Computed values

Q: What does r2SCAN+rVV10 give for a N monomer on Au(100) (remark: not checked against measurements)?
A: The adatom binding energy relative to the free atom (negative = bound) is -2.017 eV.

Q: What does HSE give for the point defect Ir_Mg in rutile MgF₂ (remark: a charge may not be stable)?
A: The minimum stable charge state is -3 e.

Q: What does r2SCAN+rVV10 give for the reaction Sn-O-H* + SiMe3(NMe2) → Sn-O-SiMe3* + HNMe2 (next cycle's ligand exchange; following O-H* + SnCl4 → O-SnCl3* + HCl and then O-SnCl3* + H2O → O-SnCl2(OH)* + HCl and then O-SnCl2(OH)* + H2O → O-SnCl(OH)2* + HCl and then O-SnCl(OH)2* + H2O → O-Sn(OH)3* + HCl; the grafted Sn is bonded to one O and one OH of the surface) on (101) face of α-cristobalite (SiO₂) bearing 4.9 single silanols (≡Si–OH) per square nanometre (1.63 nm² surface cell) (remark: this method missed its lab check on barriers; a barrierless path may exist; a higher saddle may lie on the way; the reference surface relaxed to a lower form; the saddle covers only a later part of the step; the starting fragment isn't quite the equation's)?
A: The forward energy barrier from the beginning of the minimum-energy path is 0.68 eV and the ETS relative to the separated reactants is -0.46 eV.

Q: What does r²SCAN give for an O atom (bonded to 4 In; 3.00 Å from the defect) at interstitial H (charge -1; as H on metal; nearest metals In at 1.9 Å, In at 1.9 Å, In at 3.1 Å, In at 3.3 Å and Zn at 3.4 Å) in amorphous indium-zinc oxide (5:1 In:Zn) (remark: such values missed their lab check; a learned potential made the glass; usually not the lowest form at this charge)?
A: The ¹⁷O NMR quadrupolar coupling parameter C_Q is 1.86 MHz and the EFG asymmetry parameter η is 0.18.

Task: estimate the harmonic transition-state theory on r2SCAN+rVV10//rev-vdW-DF2 result for H loss from SiH₂I₂* to give SiHI₂* and H* on the Si-terminated (101̄2) facet of TaSi₂ already carrying 7.9 Br adatoms per nm² (1.53 nm² surface supercell) (remark: the same calculation in rev-vdW-DF2 missed its lab check on clean surfaces' barriers; the surface itself rearranges; an adsorbed state may be short-lived; it may split as it lands; the layer has a lower arrangement that the search missed; the layer rearranges into a higher form than its reference, and a lower one may exist; may include a further rebuilding of the surface; the barrier may be far too high, as the top wasn't joined to the reactant; no saddle, as the path falls straight to the products).
Answer: log10 of the forward rate constant in s⁻¹ at 200 °C -12.0, log10 of the forward rate constant in s⁻¹ at 300 °C -7.8 and log10 of the forward rate constant in s⁻¹ at 400 °C -4.8

Q: What does r2SCAN+rVV10 give for a surface Si atom (bonded to 3 N and H; 0.4 Å below the adsorbate-free surface's top heavy atom; one of 2 alike) beside reacted B2H6 (split into B2H5 (on N and Si) and H (on Si)) on clean (0001) surface of β-Si₃N₄ (coverage 0.67 × 10¹⁴ cm⁻²) (remark: the surface is metastable, as it has a lower form; other products may be lower)?
A: The Si-N bond length (min) is 1.61 Å, the largest bonded Si–N distance is 1.77 Å and the r(Si-H) is 1.67 Å.

Task: estimate the DD-r2SCAN result for the point defect La_Hf in polar orthorhombic HfO₂ (No. 29) (total magnetic moment 2 μB for q = +1 and 1 μB for q = 0, metastable configuration at q = 0) (remark: the same atoms are lower as another defect; such values missed their lab check).
Answer: effective phonon frequency ħΩ for charge state +1 in the +1/0 configuration coordinate diagram 29 meV, E_rel (q = 0, from the q = +1 geometry) 1.57 eV, Huang–Rhys factor in charge state 0, starting from the geometry of charge state +1 44, effective phonon frequency ħΩ for charge state 0 in the +1/0 configuration coordinate diagram 32 meV and luminescence band width at 0 K for capture of an electron by the defect with charge +1 0.61 eV

Q: What does DD-PBE0 on HSE06 geometries give for the point defect P_Si in zircon-type ZrSiO₄ (charge -2, spin 1/2, about C1 symmetry, nucleus: P with 3 O at 1.65 to 1.83 Å and 1 Si at 2.45 Å, part of the defect and with the most spin) (remark: this charge is never the stable one; the isotropic part lacks core polarization)?
A: The isotropic ³¹P hyperfine coupling constant is 1813 MHz and the axial hyperfine parameter b of phosphorus-31 (with A∥ = a + 2b) is 186 MHz.

Task: estimate the HSE06 ΔSCF on r2SCAN geometries result for the metal atom (of those within 4 Å) whose 1s level changes most at an O vacancy (charge +2) in amorphous gallium-zinc oxide (1:5 Ga:Zn) (remark: not checked against measurements; a learned potential made the glass; without the cell's charged background, about 0.2 eV higher per unit of positive charge; some sites include a lasting rearrangement of the glass).
Answer: Zn 2p ⟨ΔEb⟩ over the 18 sites with bonds to 3 O (zero at the mean Zn binding energy of the film without defects) 1.05 eV and Zn 2p ⟨ΔEb⟩ over the 5 sites with bonds to 4 O (zero at the mean Zn binding energy of the film without defects) 0.39 eV

Task: estimate the r²SCAN result for the Cl_Te–Hᵢ center in cubic Te1 Zn1 (No. 216) (charge 0, C2v symmetry, local vibrational mode: the highest of 4, an asymmetric Zn-H-Zn stretch).
Answer: mode kinetic energy fraction on the defect H 0.99 and tilt of the defect H atom's oscillation direction away from ⟨110⟩ 0 °

Task: estimate the optB88-vdW on rev-vdW-DF2 geometries result for an ordered monolayer of the phosphonic acid C2H7O3P (R-PO(OH)2 → RPO3H* + ½ H2, R = ethyl) on bare Rh(111) (4.6 molecules per nm², 2 per cell) (remark: not checked against measurements; noisy by about 0.05 eV).
Answer: Φ_bare 5.47 eV

Q: What does r2SCAN+rVV10 give for ethanol on the clean Ru(101̄0) surface (intact molecule, surface coverage 1.09 nm^-2)?
A: The adsorbate charge state from Bader charge analysis (net charge, electron gain negative) is 0.04 e and the change in work function on adsorption (ΔΦ) is -1.12 eV.

Task: estimate the HSE06 ΔSCF on r2SCAN+rVV10 geometries result for a surface Ga atom (bonded to 3 O, and to N of the adsorbate; 1.4 Å below the adsorbate-free surface's top heavy atom) beside the adsorbed product of the step O-H* + O-Hf(NEtMe)3* → (O)2Hf(NEtMe)2* + HNEtMe (earlier: Hf(NEtMe)4 binds at O-H and loses NEtMe as HNEtMe) on amorphous InGaZnO₄ surface at a coverage of 6.9 OH per nm² (coverage 0.86 × 10¹⁴ cm⁻²) (remark: its lab check passed, but had no case like this; one small patch, and a learned potential made the glass; the surface is metastable, as it has a lower form; the product may have lower forms).
Answer: ΔEB(Ga 2p3/2) relative to the substrate line 1.02 eV

Q: What does r2SCAN with HSE06 band edges give for the point defect C_Al in cubic ordered Ga₀.₇₅Al₀.₂₅P (No. 215) (alloy with ordered site occupancies) (remark: a charge may not be stable; this method missed its lab check on levels)?
A: The zero-phonon transition energy for hole capture by the q = 0 defect is 1.43 eV, the relaxation energy for hole capture in charge state 0 is 0.75 eV, the average phonon energy ⟨ħω⟩ for hole trapping at a defect of charge 0 is 22 meV, the HR factor S, lower limit (h⁺ capture, charge state 0) is 34.5, the classical NMP hole-capture barrier (initial charge state 0) is 0.15 eV and the FWHM at room temperature of the luminescence from hole capture by a centre of charge 0 is 0.48 eV.

Q: What does HSE give for N on Ge's site next to a vacancy of Ge in diamond-cubic Ge (Fd-3m) (at the measured lattice, charge -2, spin 1/2, about Cs symmetry, nucleus: Ge with 4 Ge at 2.46 to 2.53 Å, 2.53 Å from the atom with the most spin, mean of 2 alike) (remark: probably depends on the cell's size; sensitive to the k-mesh)?
A: The Voronoi spin population of the atom is 0.073 electrons, the s-orbital spin population in the atom's PAW sphere is 0.009 electrons, the atomic p spin population ρp (PAW sphere) is 0.033 electrons and the d-orbital spin population in the atom's PAW sphere is 0.002 electrons.

Task: estimate the HSE06 on r2SCAN geometries result for a Zn atom (bonded to 4 O; 2.02 Å from the defect) at an O vacancy (charge +2; the missing O was bonded to 1 Ga and 2 Zn; nearest metals Zn at 2.0 Å, Ga at 2.4 Å, Zn at 2.7 Å, Zn at 2.8 Å and Ga at 3.3 Å) in amorphous InGaZnO_x (In/Ga/Zn molar ratio 2/1/3) (remark: such values missed their lab check; a learned potential made the glass; includes a lasting rearrangement of the glass).
Answer: C_Q (e²qQ/h) of ⁶⁷Zn 26.8 MHz